Computed values

We ran PBEsol on tetragonal Ti₂ZrZn₃ (space group P4/mmm, #123) (constrained to the Ti₂NbZn₃ lattice) and found that its electronic DOS in a window of about ±0.2 eV centered on the Fermi energy is 0.909 states/eV per atom, its polarization-averaged intraband plasma energy is 5.036 eV, its intraband plasma frequency ωp (E ∥ ab) is 5.536 eV, its unscreened plasma frequency along c is 3.846 eV, its ρ × λ (directional average) is 8.428 10⁻¹⁶ Ω m² and its bulk resistivity × MFP, basal plane is 6.771 10⁻¹⁶ Ω m².